| Crystal | Case | Functional | Remark | Desorption rate constant at 200 °C, log10(k/s⁻¹) | Desorption rate constant at 300 °C, log10(k/s⁻¹) | Desorption rate constant at 400 °C, log10(k/s⁻¹) |
|---|---|---|---|---|---|---|
| Hdmap adsorbed on Al-terminated NiAl(100) | Hdmap: 1-dimethylamino-2-propanol | detailed balance with unit sticking on optB88-vdW//rev-vdW-DF2 | the same calculation in rev-vdW-DF2 missed its lab check on binding energies | 1.3 | 4.3 | 6.4 |